HSE run on α-Al2O3 (space group R-3c), Hf on Al's site next to a vacancy of O, charge -2, spin 1/2, about C1 symmetry, nucleus: Hf with 5 O at 2.10 to 2.33 Å, part of the defect and with the most spin (remark: hardly checked against measurements for such a metal; the orbital term is left out, and may be large; the isotropic part lacks core polarization) finished: isotropic hyperfine coupling constant of ¹⁷⁷Hf = -8.27 MHz, ¹⁷⁷Hf anisotropic hyperfine parameter b (A∥ = a + 2b) = -12.8 MHz
r2SCAN+rVV10 run on a single Rh adatom on Au(100) (remark: this method missed its lab check on metal adatoms; the adatom is metastable, as it's lower once it enters or rearranges the surface; functionals disagree on its spin) finished: ΔE_ads from the free atom (negative = exothermic) = -3.884 eV
B3LYP-D4/C-PCM run on the aqueous cleavage of the Si-O bond of SiH2(SiH3)-OH (a cluster model of silicon) by acid hydrolysis with H3O⁺, 3 further explicit waters, etchant at 1 mol/L, associative path (remark: this method missed its lab check; probably too high, as the hydronium must stay beside the bond) finished: Gibbs free energy rise ΔG (25 °C, between the two barrier-defining points of ωB97M-V) = 49.7 kJ/mol
ωB97M-V/SMD//B3LYP-D4 run on silicon–silicon bond cleavage of Si(OH)3–SiH2CH3 by HF2⁻ in water, modelling carbon-doped silicon, with 3 extra explicit water molecules and 1 M etchant, via an associative route (remark: this method missed its lab check) finished: gas-phase electronic energy component of the Gibbs free energy of activation at 25 °C = -95.6 kJ/mol, implicit-solvent correction to the activation free energy at 25 °C = 114.7 kJ/mol, ZPE contribution to ΔG‡ at 25 °C = 10.8 kJ/mol, thermal enthalpy contribution to ΔG‡ at 25 °C = -1.8 kJ/mol, -TΔS term in the Gibbs free energy barrier at 25 °C = 56.7 kJ/mol
HSE06 on r2SCAN geometries run on In-Zn-O in the amorphous phase (In:Zn at. ratio 2:1), O atom (bonded to 3 In and 1 Zn; to 4 In without the defect; 3.33 Å from the defect) at an O vacancy holding one H (charge -1; as H on metal; the missing O was bonded to 3 In; nearest metals In at 1.9 Å, In at 2.0 Å, In at 2.7 Å, Zn at 3.0 Å and Zn at 3.1 Å) (remark: such values missed their lab check; a learned potential made the glass; it may ionize in a larger cell; metals trap two of the electrons, and in HSE06 such forms are almost never as stable as charge +1) finished: ¹⁷O quadrupolar coupling constant C_Q = 3.06 MHz
LAK on r2SCAN geometries run on Ga-Zn-O in the amorphous phase (Ga:Zn at. ratio 2:1), Ga atom (bonded to 6 O; to 5 O without the defect; 2.37 Å from the defect) at interstitial H (charge -1; as a hydroxyl; nearest metals Zn at 2.3 Å, Ga at 2.4 Å, Zn at 2.9 Å, Ga at 2.9 Å and Ga at 3.1 Å) (remark: such values missed their lab check; a learned potential made the glass; metals trap two of the electrons; includes a lasting rearrangement of the glass) finished: ⁷¹Ga QCC (C_Q) = -6.0 MHz
r2SCAN with HSE06 band edges run on fluorite calcium difluoride, beryllium incorporated on the calcium sublattice (BeCa), under the most favourable growth conditions for the dopant, Δμ_Be = -8.53 eV and Δμ_Ca = -10.54 eV relative to the elemental phases (remark: not checked against measurements) finished: E_f(q = 0, E_F = E_VBM) = 1.93 eV, E_f(q = -1, E_F = E_VBM) = 11.18 eV, E_f(q = -2, E_F = E_VBM) = 19.88 eV, defect formation enthalpy with the Fermi energy at midgap = 1.93 eV
r²SCAN run on amorphous multicomponent oxide with In, Ga and Zn cations in a mole ratio of 2:1:3, Zn atom (with a share of the trapped electrons; neighbours O at 2.00, 2.02 and 2.09 Å; nearest metal In at 2.70 Å; 4.98 Å from the defect) at interstitial H (charge -1; as a hydroxyl; nearest metals Zn at 2.5 Å, Zn at 2.5 Å, In at 2.7 Å, Ga at 2.7 Å and Zn at 3.2 Å) (remark: such values missed their lab check; a learned potential made the glass; it may ionize in a larger cell; metals trap two of the electrons, and in HSE06 such forms are almost never as stable as charge +1) finished: ⁶⁷Zn C_Q = 9.0 MHz, EFG asymmetry parameter η = 0.52